When the zinc-blende phase of AlN in which zinc substitutes for 4.17% of the cations and oxygen for 4.17% of the anions (stress-free, one quasi-random Al46Zn2N46O2 cell) is calculated with PBEsol (remark: not checked against measurements), the E − Ewz is 40.2 meV per formula unit.